DFT results

Within DFT-r2SCAN, DyCoGa [Pnma] is found to have a D(EF) of 0.61 per eV per atom. Within DFT-r2SCAN, Mg11Cu4In9 [#65] is found to have a D(EF) of 0.34 per eV per atom. Ti2AlC [#160] was studied in DFT-r2SCAN, where its D(EF) equals 0.32 per eV per atom. LaRhIr2 [#166] was studied in DFT-r2SCAN, where its D(EF) equals 0.93 per eV per atom. Within DFT-r2SCAN, Hf2ZrNiPd3As4 [#6] is found to have a D(EF) of 0.087 per eV per atom. Within DFT-r2SCAN, rock-salt SnS [Fm-3m] is found to have a D(EF) of 0.013 per eV per atom. Ca2Cu3Al [#194] was studied in DFT-r2SCAN, where its D(EF) equals 0.47 per eV per atom. Within DFT-r2SCAN, Ni2CuZn6 [P-3m1] is found to have a D(EF) of 0.37 per eV per atom.